Calculated properties

With MVS, we obtain for manganese niobate (MnNb2O6) (C2/m) a max. atomic spin moment m_s of 4.571 μ_B.

Calculations on Cd4ZnSeTe4 (I-4m2) with vdW-DF (remark: without LO-TO splitting) yield a highest optical phonon frequency at Γ of 182 cm^-1.